According to GGA-PBEsol, FrCsKLaI6 in F-43m has an effective mass of electrons of 2.23 m₀.